PBE0-D3(BJ)/SMD//B3LYP-D4 gives Ti-O bond breaking by F⁻(aq) in TiO₂ modeled as a Ti(OH)₃-OTi(OH)₃ cluster (4 additional explicit H₂O, etchant at 1 mol L⁻¹, path starting with binding of the new group at the metal center) (remark: this method missed its lab check; the metal has fewer neighbors than in many solids, so may react far more easily than its film; the metal may hold too few waters; ωB97M-V's barriers on metals are below measured ones; forms with a further bridge, which can be much lower, were left out) a Gibbs free energy barrier at 25 °C (largest rise from the reactants or any preceding minimum) of 42.2 kJ/mol and a log10 k (Eyring, per bond, k in s⁻¹, 25 °C, 1 M etchant) of 5.4.

ωB97M-V/C-PCM//B3LYP-D4 gives the cleavage of the Al–N bond by aqueous HF₂⁻ in the AlF₂(H₂O)-NHAl(OH)₂(H₂O) cluster model of AlN (3 additional explicit H₂O, etchant at 1 mol L⁻¹, path starting with binding of the new group at the metal center) (remark: this method missed its lab check; the metal has fewer neighbors than in many solids, so may react far more easily than its film; the metal may hold too few waters; ωB97M-V's barriers on metals are below measured ones; forms with a further bridge, which can be much lower, were left out) a Gibbs free energy barrier at 25 °C (largest rise from the reactants or any preceding minimum) of 43.6 kJ/mol and a log10 k (Eyring, per bond, k in s⁻¹, 25 °C, 1 M etchant) of 5.2.

PBE0-D3(BJ)/SMD//B3LYP-D4 gives the cleavage of the Hf–O bond by H₂O₂ (O–O bond retained) in water for the HfF₃-OHf(OH)₃ cluster model of HfO₂ (3 additional explicit H₂O, etchant at 1 mol L⁻¹, path starting with binding of the new group at the metal center) (remark: this method missed its lab check; the metal has fewer neighbors than in many solids, so may react far more easily than its film; the metal may hold too few waters; ωB97M-V's barriers on metals are below measured ones; forms with a further bridge, which can be much lower, were left out) a Gibbs free energy barrier at 25 °C (largest rise from the reactants or any preceding minimum) of 54.8 kJ/mol and a log10 k (Eyring, per bond, k in s⁻¹, 25 °C, 1 M etchant) of 3.2.

ωB97M-V/SMD//B3LYP-D4 gives Ge–Ge bond cleavage in Ge(GeH₃)₃-GeH₃ (Ge cluster model) by H2O, assisted by NH₃, in aqueous solution (3 more waters included explicitly, 1 mol dm⁻³ etchant, proceeds directly with no adduct) (remark: this method missed its lab check; ωB97M-V's barriers for Ge and SiGe are far above those from measured etch rates) a Gibbs free energy barrier at 25 °C (largest rise from the reactants or any preceding minimum) of 152.9 kJ/mol, a log10 k (Eyring, per bond, k in s⁻¹, 25 °C, 1 M etchant) of -14.0 and a log_10 of the per-bond second-order Eyring rate constant (M⁻¹ s⁻¹) at 25 °C in the dilute limit of -14.0.

r²SCAN-D4/SMD//B3LYP-D4 predicts that aqueous Si–Si hydrolysis of the silicon model cluster Si(SiH₃)(OH)₂–SiH₃ (alternative associative route rather than the lowest found, in neat water with 4 additional explicit waters) (remark: this method missed its lab check) has a Gibbs free energy barrier at 25 °C (largest rise from the reactants or any preceding minimum) of 79.5 kJ/mol.

ωB97M-V/SMD//B3LYP-D4 gives the wet-chemical oxidation of silicon by an aqueous HCl/H₂O₂ mixture as modeled at the Si-Si bond of the SiH(SiH₃)(OH)-SiH₃ cluster (3 extra explicit H2O, preassociated etchant at 1 mol/L, multistep oxidation) (remark: this method missed its lab check) a Gibbs free energy barrier at 25 °C (largest rise from the reactants or any preceding minimum) of 99.8 kJ/mol and a log10 of the per-bond transition state theory rate in s⁻¹ at 25 °C with 1 M preformed etchant complex of -4.7.

r²SCAN-D4/SMD//B3LYP-D4 gives Si-Br acid hydrolysis of Si(SiH₃)₃-Br with H₃O⁺ (halogen-etched Si cluster model, aqueous) (etchant 1 mol dm⁻³, 1 additional explicit solvent water, associative mechanism) (remark: this method missed its lab check; rough, as its top isn't a saddle; with so few waters the barrier may be far off) a Gibbs free energy barrier at 25 °C (largest rise from the reactants or any preceding minimum) of 123.9 kJ/mol and a log10 k (Eyring, per bond, k in s⁻¹, 25 °C, 1 M etchant) of -8.9.

PBE0-D3(BJ)/SMD//B3LYP-D4 predicts that the Si-N cleavage reaction in silicon nitride wet etching by aqueous OH⁻ (model cluster SiF₃-NHSiH₃) (extra explicit H2O: 6, etchant: 1 M, path: second alternative to the lowest found, mechanism: associative) (remark: this method missed its lab check; ωB97M-V's Si-N barriers are far below those from measured etch rates) has a Gibbs free energy barrier at 25 °C (largest rise from the reactants or any preceding minimum) of 66.1 kJ/mol.

ωB97M-V/C-PCM//B3LYP-D4 predicts that the etch reaction of GeH(GeH₃)₂-GeH₃ with NH₄⁺/HF₂⁻ (germanium cluster model, Ge-Ge bond breaking, aqueous) (3 extra explicit H2O, [preassociated etchant] = 1 M, direct route, no adduct) (remark: this method missed its lab check; rough, as its top isn't a saddle; ωB97M-V's barriers for Ge and SiGe are far above those from measured etch rates) has a Gibbs free energy barrier at 25 °C (largest rise from the reactants or any preceding minimum) of 169.3 kJ/mol and a log10 of the per-bond transition state theory rate in s⁻¹ at 25 °C with 1 M preformed etchant complex of -16.9.

r²SCAN-D4/SMD//B3LYP-D4 predicts that the aqueous cleavage of the Si-N bond of Si(OSiH3)3-NHSiH3 (a cluster model of silicon oxynitride) by HO2⁻ (keeping its O-O bond) (3 further explicit waters, etchant at 1 mol/L, associative path) (remark: this method missed its lab check; ωB97M-V's Si-N barriers are far below those from measured etch rates) has a Gibbs free energy barrier at 25 °C (largest rise from the reactants or any preceding minimum) of 25.9 kJ/mol and a log10 k (Eyring, per bond, k in s⁻¹, 25 °C, 1 M etchant) of 8.3.

LC-ωPBE-D3(BJ)/SMD//B3LYP-D4 gives H₃PO₄-mediated Si–N bond breaking with H₃O⁺ participation in the Si(NH₂)₂(OH)-NH₂ cluster model of SiN_x in aqueous media (associative mechanism, 3 additional explicit waters, preformed etchant complex at 1 mol/L) (remark: this method missed its lab check; ωB97M-V's Si-N barriers are far below those from measured etch rates) a Gibbs free energy barrier at 25 °C (largest rise from the reactants or any preceding minimum) of 48.1 kJ/mol and a log10 of the per-bond transition state theory rate in s⁻¹ at 25 °C with 1 M preformed etchant complex of 4.4.

ωB97M-V/SMD//B3LYP-D4 predicts that the aqueous reaction between the OH⁻ anion and Si(SiH₃)₃-H (a cluster analogue of silicon) that breaks the Si–H bond (etchant 1 mol dm⁻³, 1 additional explicit solvent water, associative mechanism) (remark: this method missed its lab check; with so few waters the barrier may be far off) has a Gibbs free energy barrier at 25 °C (largest rise from the reactants or any preceding minimum) of 49.8 kJ/mol, a log10 k (Eyring, per bond, k in s⁻¹, 25 °C, 1 M etchant) of 4.1 and a log_10 of the per-bond second-order Eyring rate constant (M⁻¹ s⁻¹) at 25 °C in the dilute limit of 4.1.

r²SCAN-D4/SMD//B3LYP-D4 gives the aqueous cleavage of the Si-N bond of Si(NH2)3-NH2 (a cluster model of silicon nitride) by HF (1 further explicit water, etchant at 1 mol/L, an alternative to the lowest path found, associative path) (remark: this method missed its lab check; ωB97M-V's Si-N barriers are far below those from measured etch rates) a Gibbs free energy barrier at 25 °C (largest rise from the reactants or any preceding minimum) of 19.9 kJ/mol.

LC-ωPBE-D3(BJ)/SMD//B3LYP-D4 gives the aqueous cleavage of the Si-Si bond of SiF2-Si on an edge of a ten-atom cage cut from silicon and capped with H, as on a (100) face (a cluster model of silicon) by acid hydrolysis with H3O⁺ (microsolvated by 3 extra waters, 1 mol/L etchant, associative route, not the most favorable path found) (remark: this method missed its lab check; rough, as a constrained structure stands in for a saddle; probably too high, as the hydronium must stay beside the bond) a Gibbs free energy barrier at 25 °C (largest rise from the reactants or any preceding minimum) of 157.0 kJ/mol.

PBE0-D3(BJ)/SMD//B3LYP-D4 predicts that the cleavage of the Si–O bond by H₃PO₄ in water for the SiF₃-OSiH₃ cluster model of SiO₂ (microsolvated by 2 extra waters, 1 mol/L etchant, associative route, not the most favorable path found) (remark: this method missed its lab check) has a Gibbs free energy barrier at 25 °C (largest rise from the reactants or any preceding minimum) of 53.1 kJ/mol.

PBE0-D3(BJ)/SMD//B3LYP-D4 predicts that the cleavage of the Ta–O bond by aqueous OH⁻ in the TaO(OH)₂-OTaO(OH)₂ cluster model of Ta₂O₅ (1 M etchant, no further explicit water, hydrolysis) (remark: this method missed its lab check; rough, as its top isn't a saddle; the metal has fewer neighbors than in many solids, so may react far more easily than its film; the metal may hold too few waters; with so few waters the barrier may be far off; ωB97M-V's barriers on metals are below measured ones; forms with a further bridge, which can be much lower, were left out) has a Gibbs free energy barrier at 25 °C (largest rise from the reactants or any preceding minimum) of 61.5 kJ/mol and a log10 k (Eyring, per bond, k in s⁻¹, 25 °C, 1 M etchant) of 2.0.

ωB97M-V/C-PCM//B3LYP-D4 gives the reaction of NH₂OH, via its O atom, with the WO₃ cluster model WO₂(OH)-OWO₂OH that breaks the W–O bond in aqueous solution (3 additional explicit H₂O, etchant at 1 mol L⁻¹, path starting with binding of the new group at the metal center) (remark: this method missed its lab check; the metal has fewer neighbors than in many solids, so may react far more easily than its film; the metal may hold too few waters; ωB97M-V's barriers on metals are below measured ones; forms with a further bridge, which can be much lower, were left out) a Gibbs free energy barrier at 25 °C (largest rise from the reactants or any preceding minimum) of 45.4 kJ/mol and a log10 k (Eyring, per bond, k in s⁻¹, 25 °C, 1 M etchant) of 4.8.

ωB97M-V/SMD//B3LYP-D4 gives the cleavage of the Si–O bond by H₂O₂ (O–O bond retained) in water for the SiF₃-OSiH₃ cluster model of SiO₂ (microsolvated by 3 extra waters, 1 mol/L etchant, associative route) (remark: this method missed its lab check) a Gibbs free energy barrier at 25 °C (largest rise from the reactants or any preceding minimum) of 58.2 kJ/mol, a log10 k (Eyring, per bond, k in s⁻¹, 25 °C, 1 M etchant) of 2.6 and a log_10 of the per-bond second-order Eyring rate constant (M⁻¹ s⁻¹) at 25 °C in the dilute limit of 2.6.

ωB97M-V/C-PCM//B3LYP-D4 predicts that neutral hydrolysis of the Zr–N bond of ZrF₃-NHZr(OH)₃ (a model cluster for the oxidized zirconium nitride surface) in water (pure-water hydrolysis, 3 explicit water molecules added) (remark: this method missed its lab check; the metal has fewer neighbors than in many solids, so may react far more easily than its film; the metal may hold too few waters; ωB97M-V's barriers on metals are below measured ones; forms with a further bridge, which can be much lower, were left out) has a Gibbs free energy barrier at 25 °C (largest rise from the reactants or any preceding minimum) of 66.1 kJ/mol and a log10(k_Eyring/s⁻¹) per bond at 25 °C in pure water of 1.2.

DLPNO-CCSD(T)/CBS//B3LYP-D4 plus ωB97M-V/SMD solvation gives Si-Si bond cleavage in SiH(SiH₃)₂-SiH₃ (a cluster model of silicon) by F⁻ in aqueous solution (microsolvated by 4 extra waters, 1 mol/L etchant, associative route) (remark: this method missed its lab check) a Gibbs free energy barrier at 25 °C (largest rise from the reactants or any preceding minimum) of 124.1 kJ/mol and a log10 k (Eyring, per bond, k in s⁻¹, 25 °C, 1 M etchant) of -9.0.

LC-ωPBE-D3(BJ)/SMD//B3LYP-D4 predicts that the oxidation of the Ge–Si bond in GeH₃-SiH₃ (a cluster model of SiGe) by aqueous H₂O₂ in the presence of F⁻ (3 extra explicit H2O, preassociated etchant at 1 mol/L, multistep oxidation) (remark: this method missed its lab check; ωB97M-V's barriers for Ge and SiGe are far above those from measured etch rates) has a Gibbs free energy barrier at 25 °C (largest rise from the reactants or any preceding minimum) of 135.8 kJ/mol and a log10 of the per-bond transition state theory rate in s⁻¹ at 25 °C with 1 M preformed etchant complex of -11.0.

ωB97M-V/C-PCM//B3LYP-D4 gives cleavage of the SiH(OH)-Si back bond (the Si-Si bond) by aqueous HF and H₃O⁺ on an edge of a ten-atom Si cluster capped with H, representing a Si(100) face (3 further explicit waters, etchant at 1 mol/L, its parts already together, a second alternative to the lowest path found, direct path with no adduct) (remark: this method missed its lab check) a Gibbs free energy barrier at 25 °C (largest rise from the reactants or any preceding minimum) of 123.9 kJ/mol.

ωB97M-V/SMD//B3LYP-D4 predicts that the HF₂⁻-induced splitting of the Si–Si linkage in SiHF₂-SiH₃ (a molecular model of silicon) in water with NH₄⁺ present (associative mechanism, 3 additional explicit waters, preformed etchant complex at 1 mol/L) (remark: this method missed its lab check) has a Gibbs free energy barrier at 25 °C (largest rise from the reactants or any preceding minimum) of 61.4 kJ/mol and a log10 of the per-bond transition state theory rate in s⁻¹ at 25 °C with 1 M preformed etchant complex of 2.0.

ωB97M-V/C-PCM//B3LYP-D4 predicts that the aqueous cleavage of the Sn-O bond of Sn(CH3)(OH)2-OSn(OH)2CH3 (a cluster model of a tin-oxo resist) by H2O2 (keeping its O-O bond) (3 additional explicit H₂O, etchant at 1 mol L⁻¹, path starting with binding of the new group at the metal center) (remark: this method missed its lab check; the metal has fewer neighbors than in many solids, so may react far more easily than its film; the metal may hold too few waters; ωB97M-V's barriers on metals are below measured ones; forms with a further bridge, which can be much lower, were left out) has a Gibbs free energy barrier at 25 °C (largest rise from the reactants or any preceding minimum) of 20.5 kJ/mol and a log10 k (Eyring, per bond, k in s⁻¹, 25 °C, 1 M etchant) of 9.2.

ωB97M-V/C-PCM//B3LYP-D4 gives the cleavage of the Ge–Si bond by aqueous NH₂O⁻ in the Ge(OH)₃-SiH₃ cluster model of SiGe (microsolvated by 3 extra waters, 1 mol/L etchant, associative route) (remark: this method missed its lab check; B3LYP-D4 and ωB97M-V disagree, so the saddle may be misplaced; ωB97M-V's barriers for Ge and SiGe are far above those from measured etch rates) a Gibbs free energy barrier at 25 °C (largest rise from the reactants or any preceding minimum) of 95.0 kJ/mol and a log10 k (Eyring, per bond, k in s⁻¹, 25 °C, 1 M etchant) of -3.8.

LC-ωPBE-D3(BJ)/SMD//B3LYP-D4 gives Si–Si bond scission in SiH₃-SiH₃ (Si cluster model) by aqueous HF₂⁻ (microsolvated by 4 extra waters, 1 mol/L etchant, associative route, not the most favorable path found) (remark: this method missed its lab check) a Gibbs free energy barrier at 25 °C (largest rise from the reactants or any preceding minimum) of 108.4 kJ/mol.

ωB97M-V/C-PCM//B3LYP-D4 gives Si-C bond rupture in the SiF₃-CF₃ model cluster by HF₂⁻(aq), representing a pristine or plasma-processed low-k film (extra explicit H2O: 3, etchant: 1 M, path: second alternative to the lowest found, mechanism: associative) (remark: this method missed its lab check; rough, as a constrained structure stands in for a saddle) a Gibbs free energy barrier at 25 °C (largest rise from the reactants or any preceding minimum) of 107.2 kJ/mol.

LC-ωPBE-D3(BJ)/SMD//B3LYP-D4 predicts that the reaction of Si(OSiH₃)(OH)₂–OSiH₃ (model compound for SiO₂) with H₃PO₄ and the H₃O⁺ ion that cleaves the Si–O linkage in water (associative mechanism, 3 additional explicit waters, preformed etchant complex at 1 mol/L) (remark: this method missed its lab check) has a Gibbs free energy barrier at 25 °C (largest rise from the reactants or any preceding minimum) of 72.8 kJ/mol and a log10 of the per-bond transition state theory rate in s⁻¹ at 25 °C with 1 M preformed etchant complex of 0.0.

ωB97M-V/SMD//B3LYP-D4 gives SiO₂ etching by aqueous HF₂⁻ plus NH₄⁺ (cluster Si(OSiH₃)(OH)₂-OH, Si-O bond broken) (associative mechanism, 3 additional explicit waters, preformed etchant complex at 1 mol/L) (remark: this method missed its lab check) a Gibbs free energy barrier at 25 °C (largest rise from the reactants or any preceding minimum) of 46.2 kJ/mol and a log10 of the per-bond transition state theory rate in s⁻¹ at 25 °C with 1 M preformed etchant complex of 4.7.

ωB97M-V/C-PCM//B3LYP-D4 gives the wet-etch step hydrolysing the Ge-H bond of GeH(SiH₃)₂-H (SiGe cluster model) with water and assisting H₃PO₄ (3 more waters included explicitly, 1 mol dm⁻³ etchant, proceeds directly with no adduct) (remark: this method missed its lab check; ωB97M-V's barriers for Ge and SiGe are far above those from measured etch rates) a Gibbs free energy barrier at 25 °C (largest rise from the reactants or any preceding minimum) of 152.5 kJ/mol and a log10 k (Eyring, per bond, k in s⁻¹, 25 °C, 1 M etchant) of -13.9.

r²SCAN-D4/SMD//B3LYP-D4 gives the cleavage of the Si–N bond of the silicon nitride cluster model Si(NHSiH₃)₃-NH₂ by H₂SO₄ in aqueous solution (3 additional explicit water molecules, 1 M preassociated etchant, alternative associative pathway, not the lowest path found) (remark: this method missed its lab check; rough, as a constrained structure stands in for a saddle; ωB97M-V's Si-N barriers are far below those from measured etch rates) a Gibbs free energy barrier at 25 °C (largest rise from the reactants or any preceding minimum) of 65.9 kJ/mol.

ωB97M-V/SMD//B3LYP-D4 gives Ge-H cleavage, GeH₂(GeH₃)-H cluster for Ge, HF₂⁻ with NH₄⁺, aqueous (3 extra explicit H2O, [preassociated etchant] = 1 M, direct route, no adduct) (remark: this method missed its lab check; ωB97M-V's barriers for Ge and SiGe are far above those from measured etch rates) a Gibbs free energy barrier at 25 °C (largest rise from the reactants or any preceding minimum) of 127.0 kJ/mol and a log10 of the per-bond transition state theory rate in s⁻¹ at 25 °C with 1 M preformed etchant complex of -9.5.